First-principles data

According to r2SCAN-D4//ωB97X-D3(BJ), the gas-phase dissociation [CuH]2 → CuH + CuH (remark: not checked against measurements) has a BDE(0 K) of 1.45 eV.

At the DFT (r2SCAN) level, an O atom (bonded to 1 In and 3 Zn; 2.48 Å from the defect) at an O vacancy (charge +2; the missing O was bonded to 2 In and 1 Zn; nearest metals Zn at 2.0 Å, In at 2.5 Å, In at 2.6 Å, Zn at 2.8 Å and Zn at 3.0 Å) in InGaZnO4 quenched into the amorphous state at 270 K ps⁻¹ (remark: such values missed their lab check; a learned potential made the glass; includes a lasting rearrangement of the glass; the sign means little, as η is near 1) shows a NQCC C_Q for ¹⁷O of -2.71 MHz and a quadrupole asymmetry parameter η of 0.93.

At the B3LYP-D4/C-PCM level, the first transition state in the aqueous cleavage of the Hf-O bond of Hf(OH)3-OHf(OH)3 (a cluster model of HfO2) by H2PO4⁻ (3 further explicit waters, etchant at 1 mol/L, a path on which the metal first binds the new group; at this point: Hf-O forms) shows a distance between the central Hf and the leaving O of 1.987 Å, a magnitude of the unstable-mode frequency of 133 cm⁻¹, a length of the partially formed Hf-O bond of 2.848 Å and an angle of the bond being formed to the leaving-group bond of 84 °.

At the r2SCAN+rVV10//rev-vdW-DF2 level, the reaction CHOH* → COH* + H* on Co/Si-terminated CoSi(100) (remark: the same calculation in rev-vdW-DF2 missed its lab check; the slab's lower magnetic state isn't used) shows a barrier height from the adsorbed reactant to the transition state of 0.76 eV.

According to hybrid DFT (HSE06), CsHg2 [Imma] (r2SCAN structure, axes a < b < c) has a resistivity–mean free path product for transport along a, constant-λ approximation of 24.4 ×10⁻¹⁶ Ω m², a ρ₀λ product along b (constant mean free path approximation) of 30.9 ×10⁻¹⁶ Ω m², a ρ₀λ product along c (constant mean free path approximation) of 36.3 ×10⁻¹⁶ Ω m² and a ρλ (constant λ, from direction-averaged σ) of 29.7 ×10⁻¹⁶ Ω m².

According to r2SCAN+rVV10 on rescaled rev-vdW-DF2 geometries, B in place of one Ti atom 2.8 Å below the Si/Ti-terminated C54-TiSi2(131) surface (axes a < b < c, B relaxes off the site) (remark: the same calculation in rev-vdW-DF2 missed its lab check on pure metals; a host atom moved far off its site; metastable, as the impurity lies lower away from the site) has a substitution energy E_sub with BH3 gas minus 3/2 H2 as the B reservoir and solid Ti as the Ti reservoir of 3.28 eV.

According to HSE06 ΔSCF on r2SCAN+rVV10 geometries, a C atom (in C9H24HfN3; bonded to 2 H, N and C; one of 3 alike) of the adsorbed product of the step Hf(NEtMe)4 → Hf(NEtMe)3* + NEtMe* on bare monoclinic HfO2(-111) (coverage 0.76 per nm²) (remark: not checked against measurements; the product may have lower forms) has a C 1s core-level shift with respect to C bound to 2 H, N and C in gaseous TEMAH of 0.16 eV.

According to hybrid DFT (HSE06), a vacancy of Cu next to interstitial H in Cu2O [Pn-3m] (in its lowest form at each charge) (remark: not checked against measurements) has a lowest eigenvalue of the elastic dipole tensor in charge state 0 (positive for lattice expansion) of -9.5 eV, a middle principal value of the elastic dipole tensor Pij at q = 0 (positive = expands the crystal) of -7.4 eV and a highest principal component of the elastic dipole tensor, P_max (charge state 0, positive for expansion of the host) of -7.4 eV.

According to HSE06-D3(BJ)//r2SCAN+rVV10, the reaction OH* + BuSH → SBu* + H2O (BuSH = butanethiol) on hydroxylated rutile SnO2(110), with 4.7 terminal OH and 4.7 bridging OH per nm² (1.29 nm² supercell) (remark: r2SCAN+rVV10 missed its lab check on barriers; sensitive to the slab's thickness) has an Ea from the adsorbed state of 1.25 eV and a transition-state energy relative to the separated reactants of 0.53 eV.

At the r2SCAN on HSE06 geometries level, a silicon interstitial (Si_{i}) in 3C-SiC (3C polytype, charge +1, spin 1/2, about Cs symmetry, nucleus: C with 4 Si at 1.80 to 1.89 Å, 4.01 Å from the atom with the most spin) (remark: this charge is never the stable one; the state is in doubt) shows a net spin within the atom's Voronoi cell of 0.014 electrons.

At the rev-vdW-DF2 level, B2 RuAl [Pm-3m] shows a minimum Al-Al distance of 2.993 Å, a shortest aluminum-ruthenium distance of 2.592 Å and a minimum Ru-Ru distance of 2.993 Å.

At the LAK on r2SCAN geometries level, an O atom (bonded to 1 In and 3 Zn; 3.91 Å from the defect) at an O vacancy holding one H (charge +1; as H on metal; the missing O was bonded to 1 In, 2 Ga and 1 Zn; nearest metals Ga at 1.8 Å, Zn at 2.0 Å, Ga at 2.3 Å, In at 2.6 Å and In at 3.3 Å) in amorphous 2:1:3 indium-gallium-zinc oxide (remark: such values missed their lab check; a learned potential made the glass; the sign means little, as η is near 1) shows a NQCC C_Q for ¹⁷O of -3.01 MHz.

According to LAK on r2SCAN geometries, an O atom (bonded to 2 In and 1 Ga at 1.79 to 2.27 Å) in amorphous 2:2:1 indium-gallium-zinc oxide (defect-free quenched configuration #4) (remark: such values missed their lab check; a learned potential made the glass; the sign means little, as η is near 1) has a NQCC C_Q for ¹⁷O of -4.17 MHz.

At the optB88-vdW//rev-vdW-DF2 level, CFO* dissociation to CF* + O* at the (211) surface of rhodium (remark: the same calculation in rev-vdW-DF2 missed its lab check) shows a barrier height from the adsorbed reactant to the transition state of 1.28 eV.

At the r2SCAN+rVV10 level, wurtzite GaN with Mg on 8.33% of the cation sites and Zr on 8.33% of the cation sites ((0001) film at -2% biaxial strain, one quasi-random Ga40Mg4Zr4N48 cell) shows an effective coordination number of N of 3.9 and an average bond length lav of N of 1.948 Å.

At the DFT (PBEsol) level, the band of the Hf-Cl stretch of Cl bonded to Hf (2 modes per cell) at the reacting site after the step O-H* + HfCl4 → O-HfCl3* + HCl on 2×1-reconstructed (100) face of silicon with each row consisting of identically oriented OH–Si–Si–H dimers (cell area 1.2 nm²) (remark: not checked against measurements; the product may have lower forms; rough, from few k-points) shows an IIR per cell (in-plane, x + y) of 150 km/mol.

At the B2GP-PLYP-D3(BJ)//ωB97X-D3(BJ) level, the gas-phase dissociative ionization e⁻ + ZnMe(NSi2H6) → ZnMe⁺ + NSi2H6 + 2 e⁻ (remark: not checked against measurements) shows a thermochemical threshold at 0 K of 11.40 eV.

At the DFT (PBEsol) level, HfO2 with the monoclinic P21/c structure and dual cation substitution by Gd (6.25%) and Ta (6.25%) (unstressed, disorder represented by a single Hf28Gd2Ta2O64 quasirandom cell) (remark: not checked against measurements; 4f levels left out) shows a calculated electronic band gap (counting any defect levels) of 3.59 eV.

At the DFT (r2SCAN) level, an O atom (bonded to 3 Ga; 2.73 Å from the defect) at interstitial H (charge +1; as a hydroxyl; nearest metals Ga at 2.3 Å, Ga at 2.4 Å, Ga at 2.5 Å, Ga at 2.5 Å and Ga at 3.1 Å) in a-GaZnO (Ga:Zn = 5:1) (remark: such values missed their lab check; a learned potential made the glass) shows a NQCC C_Q for ¹⁷O of 6.14 MHz and a quadrupole asymmetry parameter η of 0.27.

According to scalar-relativistic MP2, the bromine–zirconium neutral-atom pair in isolation (lowest electronic state found, relative to the separated-atom limit) (remark: not checked against measurements) has a pair potential V(r) at r = 0.4 Å of 4127.1 eV, a pair potential V(r) at r = 0.45 Å of 2991.3 eV, a pair potential V(r) at r = 0.5 Å of 2201.3 eV, a pair potential V(r) at r = 0.6 Å of 1170.2 eV, a pair potential V(r) at r = 0.7 Å of 676.7 eV and a pair potential V(r) at r = 0.8 Å of 420.7 eV.

According to DFT-LDA, perovskite-structured SrTiO3 (coherently strained (111) film, biaxial ε∥ = -1%, P-1 symmetry, referred to pseudocubic axes with c ≥ b ≥ a) (remark: not checked against measurements) has a unit-cell edge length a of 3.831 Å, a lattice constant b of 3.832 Å, a c lattice parameter of 3.852 Å, a formula unit volume Vfu of 56.53 Å³, an average cation–anion–cation bond angle between linked octahedra of 169.8 ° and a largest absolute difference between a cell angle and 90° of 0.8 °.

At the DD-r2SCAN level, a palladium-for-zinc substitution (Pd_{Zn}) in B4 ZnO (net magnetization 2 μB (q = 0), 1 μB (q = -1)) shows a (0/-1) CTL above the VBM of 2.94 eV and a (0/-1) CTL below the CBM of 0.41 eV.

According to r2SCAN+rVV10, a single Ru adatom on the Cu_0.75Ir_0.25 top layer of Cu(100) (remark: this method missed its lab check on metal adatoms; the adatom is metastable, as it's lower once it enters or rearranges the surface; the added element's arrangement is assumed) has an adatom binding energy relative to the free atom (negative = bound) of -4.639 eV.

At the ωB97X-D3(BJ) level, gaseous Ti(OEt)4⁻ (doublet, anion of: tetraethoxotitanium) shows a center-to-ligand d_min(Ti–O) of 1.909 Å, a longest Ti–O distance from the central atom to a ligand of 1.936 Å, a smallest O–Ti–O bond angle of 103 ° and a largest O–Ti–O bond angle of 117 °.

At the harmonic transition-state theory on r2SCAN+rVV10//rev-vdW-DF2 level, the reaction W((CH3)3CN)(N(CH3)2)2* → W(N(CH3)2)2* + (CH3)3CN* on Si-terminated tetragonal WSi2(112) (remark: the same calculation in rev-vdW-DF2 missed its lab check on barriers) shows a log10(kf/s⁻¹) at 200 °C of 0.1, a log10(kf/s⁻¹) at 300 °C of 2.4, a log10(kf/s⁻¹) at 400 °C of 3.9 and a log₁₀(k_−1/s⁻¹), reverse step, per site with θ = 1 for each reacting adsorbate, T = 300 °C of -0.6.

At the RPBE on rescaled r2SCAN geometries level, one hydrogen atom introduced into the amorphous Ti37Al27C36 structure (single cell, lowest-energy site, Ti neighbors at 1.92, 1.99, 2.03 and 2.22 Å, no ZPE) (remark: not checked against measurements; a learned potential made the glass) shows a dissolution energy per atom from gaseous H2 at the most stable site of -0.08 eV.

At the HSE06 on r2SCAN+rVV10 geometries level, La-doped layered hexagonal Al0.75Sc0.25N (8.33% of cation sites, layers held flat) (on a wurtzite-phase (0001) template at +1% epitaxial strain, single quasirandom Al32Sc12La4N48 supercell) (remark: not checked against measurements) shows an energy relative to the wurtzite film of 277.2 meV per formula unit.

At the RPBE//rev-vdW-DF2 level, the H-elimination step cyclo[C(CHCH3)CHCHCHCHCH]* → cyclo[C(CHCH2)CHCHCHCHCH]* + H* on an Mo(111) slab (remark: not checked against measurements) shows a reaction energy for separately adsorbed reactants and products of -0.13 eV.

According to ωB97M-V//ωB97X-D3(BJ), gaseous YCp3 (name: tris(cyclopentadienyl)yttrium) (remark: not checked against measurements) has a vertical ionization potential of 7.30 eV, an adiabatic ionization energy of 7.17 eV and an EA_vert of 0.05 eV.

At the transition-state theory on rev-vdW-DF2//r2SCAN+rVV10 level, the reaction Mo(PhEt)(PhEt·H)* + H2 → MoH(PhEt)* + PhEt·H2 on amorphous SiO2 with 4.1 OH per nm², carrying the product of O-H* + Mo(PhEt)2 → O-Mo(PhEt)(PhEt·H)* (supercell area 1.45 nm², p_gas = 10 Pa) (remark: not checked against measurements; a lower path may exist; one patch of a glass that a learned potential made; the precursor's own reaction is doubtful; the slab has a lower form; with estimated vibrations) shows a log₁₀ of the net reaction rate per surface site (s⁻¹) at 150 °C, side reactions ignored of -12.6, a log₁₀ of the net reaction rate per surface site (s⁻¹) at 250 °C, side reactions ignored of -8.7, a log₁₀ of the net reaction rate per surface site (s⁻¹) at 350 °C, side reactions ignored of -6.1 and a log₁₀ of the net reaction rate per surface site (s⁻¹) at 450 °C, side reactions ignored of -4.2.

At the r2SCAN+rVV10 level, one He atom in organosilicate glass (SiCOH) with 25% of the bridging O atoms replaced by CH2 (Si32C16O48H32 supercell) (transition state, bottleneck of one cell, ring atoms: 7 Si, 1 C and 6 O, center to nearest atom of unperturbed glass: 2.03 Å, shortest contact: 2.25 Å for He–O) (remark: the glass is a bond-switching model) shows a rigid-host harmonic ω_max of the guest of 510 cm⁻¹ and a 2nd highest harmonic vibrational wavenumber of the guest in the rigid glass of 230 cm⁻¹.

According to scalar-relativistic CCSD(T), the carbon–xenon neutral-atom pair in isolation (lowest-lying state found, central collision (b = 0), energy in the centre-of-mass frame) (remark: not checked against measurements) has a distance of closest approach at 1000 eV of 0.4406 Å and a distance of closest approach at 3000 eV of 0.2776 Å.